Computed values

| crystal | symmetry | system | functional | remark | result |
|---|---|---|---|---|---|
| gaseous NbCl5(PMe3) | - | name: pentachloro(trimethylphosphine)niobium | ωB97X-D3(BJ) | - | q_Hirshfeld(Nb) 0.66 e; lowest Cl Hirshfeld atomic charge -0.20 e; most positive Hirshfeld charge on a single Cl atom -0.17 e; Hirshfeld charge on the trimethylphosphine ligand 0.28 e |
| α-cristobalite SiO₂(101) at a single-silanol coverage of 4.9 groups/nm² | - | etch step (*CH2)Si(CH3)3 + HF(g) + H2O(g) → *CH3 + H2O(g) + SiF(CH3)3(g) (HF breaking the last Si-C back bond, with H2O as the proton's relay), 1.63 nm² cell | rev-vdW-DF2//r2SCAN+rVV10 | r2SCAN+rVV10 missed its lab check on barriers | intrinsic activation barrier (referenced to the adsorbed reactants) 1.51 eV; barrier height relative to the separated reactants 0.14 eV; E(TS) − E(adsorbed products) 2.13 eV; largest forward energy span between any two states of the reaction profile, including desorption 1.51 eV |
| AsGa | - | Cr_Ga center, charge 0, spin 3/2, about C3v symmetry, nucleus: As with 4 Ga at 2.45 Å, 6.25 Å from the atom with the most spin, mean of 3 alike | r2SCAN on HSE06 geometries | - | net unpaired spin inside the atomic Voronoi polyhedron 0.001 electrons |
| Ag | Fm-3m | Al on Ag's site | r2SCAN | not checked against measurements | Al defect formation energy (reference: elemental bulk Al) -0.13 eV |
| binding of C₂O₄²⁻ to [Pt(C₂O₄)(H₂O)₂] in water to give [Pt(C₂O₄)₂]²⁻ and 2 H₂O | - | ligand, in any protonation state: oxalate | PBE0-D3(BJ)/SMD//B3LYP-D4 with 12 explicit outer waters | the same calculation in ωB97M-V/SMD missed its lab check; the method's mean absolute error on like measurements is 3.3 log units | binding constant expressed as log10 K at 25 °C 4.7 |
| β-Ga₂O₃ | - | Bi_Ga center, on the Ga site with 6 O neighbours at a mean 2.00 Å, net spin 1 μB at charge +1 and 0 μB at charge 0 | r2SCAN | the host also self-traps holes; such barriers missed their lab check, and real ones can be far lower | hole capture barrier E_b (classical, CCD, initial charge state q = 0) 0.08 eV; Marcus activation energy for hole capture by the defect in charge state 0 0.06 eV |
| interstitial N₂ in an amorphous In–Ga–Zn oxide with atomic ratio In:Ga:Zn = 5:1:6 | - | - | HISS | a learned potential made the glass; not checked against measurements; a lower hop is often missed; one hop doesn't show how mobile it is | standard deviation σ over sites neighbouring voids of the smallest energy barrier for N₂ to reach another site in one jump in the 0 charge state 0.38 eV |
| Ti(N(CH3)2)3Cp adsorbed on Si-terminated C54-TiSi2(111) precovered with 8.8 Cl per nm² | - | 1.82 nm² cell | r2SCAN+rVV10//rev-vdW-DF2 | the same calculation in rev-vdW-DF2 missed its lab check on clean surfaces; may include a further rebuilding of the surface | formation energy relative to gas-phase Ti(N(CH₃)₂)3Cp -0.78 eV |
| wurtzite GaN | P63mc | Ir on Ga's site, charge -1, spin 3/2, about C3v symmetry | PBEsol on HSE06 geometries | - | net unpaired spin on all gallium atoms combined 0.26 electrons; net unpaired spin on all iridium atoms combined 1.78 electrons; net unpaired spin on all nitrogen atoms combined 0.96 electrons |
| GaF3(01-12) with one added GaF3 unit | - | reaction Ga* + 3 F* + 3 C2H6(g) → Ga(C2H5)3(g) + 3 HF(g) at the added Ga atom (originally bonded to 6 F), 2.01 nm² cell | r2SCAN+rVV10 | this method missed its lab check on which materials etch | net reaction energy per atom removed 6.20 eV |
| bare W(100) | - | one impact of a neutral 25 eV He atom, incident along the normal, on a line that passes 1.86 Å from W at the top and 1.99 Å from W at the top, slab at 0 K | RPBE molecular dynamics | not checked against measurements; the slab relaxed to another structure in this functional; one trajectory, not a mean | kinetic energy of the transmitted He 10.68 eV; share of its energy that the transmitted He keeps 42.7 % |
| zinc-blende Si₀.₅Ge₀.₅ | - | Au_Si center, an ordered alloy, net spin 1 μB at charge 0 and 0 μB at charge -1 | DD-r2SCAN | the spin is unsure; from an extrapolated curve; such barriers missed their lab check, and real ones can be far lower | hole capture barrier E_b (classical, CCD, initial charge state q = -1) 0.62 eV |
| (Na, In)-codoped w-ZnO with Na on 4.17% and In on 4.17% of cation sites | - | stress-free, one quasi-random Zn44Na2In2O48 cell | HSE06 on r2SCAN+rVV10 geometries | this method missed its lab check | calculated band-gap energy (counting any defect levels) 2.39 eV |
| diffusion of the pair of substitutional Al and a vacancy on Ta sites along the (0001) twin boundary in WC-type TaN | - | - | r2SCAN | not checked against measurements; not relaxed in its magnetic state | defect segregation energy with respect to bulk TaN (negative = bound) -1.31 eV |
| CH₃N(CH₃)CH₂CH₂NCH₂/CoSi₂(110) with mixed Co/Si termination | - | - | rev-vdW-DF2 | this method missed its lab check | binding energy to the surface (negative if bound) -2.61 eV; formation energy relative to CH₄(g), NH₃(g) and H₂(g) 3.58 eV |
| OZn | - | Re_Zn center, net spin 2 μB at charge +3 and 3 μB at charge +2 | DD-r2SCAN + one-dimensional multiphonon theory with HSE06 coupling | from an extrapolated curve; near or past the s-wave limit, so it only shows fast capture; such values missed their lab check badly, and real capture can be far faster | direct multiphonon electron capture cross-section at room temperature, charge state +3 6.6e-13 cm² |
| bare monoclinic-phase HfO₂ (001) substrate | - | C atom (bonded to 2 F and C, and to O of the surface) of intact adsorbed hexafluorobutadiene, coverage 0.95 per nm² | HSE06 ΔSCF on r2SCAN+rVV10 geometries | its lab check passed, but had no case like this; the surface is metastable, as it has a lower form; at best metastable, as a reacted form is lower; a bond of the surface opens; less sure, as electrons probably drifted into a level that the hole pulls down | BE(C 1s) relative to E_vac of the surface prior to adsorption (single-line experimental calibration) 297.02 eV |
| wet-etch step in which aqueous OH⁻ breaks the Al-As bond of the AlAs cluster model Al(OH)₂(H₂O)-AsH₂ | - | 3 further explicit waters, etchant at 1 mol/L, hydrolysis | LC-ωPBE-D3(BJ)/SMD//B3LYP-D4 | this method missed its lab check; in ωB97M-V/SMD it lies below a neighboring minimum, so is no barrier from that side; includes the metal's uptake of water; the metal may hold too few waters | Gibbs energy ΔG of transition state 2 (transfer of hydrogen) relative to the infinitely separated reactants at 25 °C -49.4 kJ/mol |
| gaseous WOI | - | name: iodooxotungsten | binary-encounter-Bethe (BEB) theory on G0W0 levels//ωB97X-D3(BJ) | not checked against measurements | electron-impact total ionization cross section (TICS) at 70 eV 12.2 Å²; electron-impact total ionization cross section (TICS) at 100 eV 11.5 Å²; electron-impact total ionization cross section (TICS) at 200 eV 8.91 Å²; electron-impact total ionization cross section (TICS) at 500 eV 5.15 Å²; electron-impact total ionization cross section (TICS) at 1000 eV 3.11 Å² |
| amorphous multicomponent oxide with In, Ga and Zn cations in a mole ratio of 4:1:1 | - | Ga atom (neighbours O at 1.82, 1.83, 1.84 and 1.98 Å; nearest metal Ga at 3.11 Å; 2.52 Å from the defect) at interstitial H (charge +1; as a hydroxyl; nearest metals Zn at 2.4 Å, Ga at 2.5 Å, In at 2.6 Å, In at 2.8 Å and In at 2.9 Å) | r2SCAN ΔSCF | not checked against measurements; a learned potential made the glass; without the cell's charged background, about 0.2 eV higher per unit of positive charge | XPS chemical shift ΔE_b of the Ga 2p level relative to its mean in the defect-free film 0.58 eV |
| V_Ga near the interface of SiO₂ on the polar faces of GaN | - | 6.0 Å into the GaN from interface 1, the Ga face, (0001), of GaN against SiO2, at a site bonded to 4 N | HSE06 | one site in one model; not converged with the cell's size; an unsure charge correction; this method missed its lab check | (-1/-2) charge transition level above the VBM of GaN 1.79 eV; depth of the (-1/-2) level below the GaN conduction band minimum 1.42 eV; thermodynamic transition level ε(-1/-2) relative to the valence band maximum of amorphous SiO₂ 2.80 eV; thermodynamic transition level (-1/-2), energy below the conduction band minimum of amorphous SiO₂ 4.67 eV; (-2/-3) charge transition level above the VBM of GaN 2.17 eV; depth of the (-2/-3) level below the GaN conduction band minimum 1.04 eV |
| CCCHO* → CHCC* + O* on Rh(100) | - | - | rev-vdW-DF2 | this method missed its lab check | reaction barrier measured from the adsorbed reactant 1.27 eV |
| rutile (O₂Ti) | - | Co_Ti center, charge +2, spin 3/2, about Cs symmetry, nucleus: O with 1 Co at 1.81 Å and 2 Ti at 2.22 to 2.24 Å, 2.57 Å from the atom with the most spin | PBEsol on HSE06 geometries | a lower, rearranged state exists | ¹⁷O isotropic hyperfine coupling constant -7.12 MHz; A_dip(¹⁷O) (A∥ = A_iso + 2A_dip) -23.5 MHz; ¹⁷O quadrupolar coupling constant C_Q -2.74 MHz; net unpaired spin inside the atomic Voronoi polyhedron 0.502 electrons |
| CSi | P6₃mc, #186 | wurtzite structure, in tension along [0001], other stresses relaxed | r2SCAN | - | stiffness of the softest long-wavelength acoustic mode at a tensile strain of 12.5% 108.5 GPa |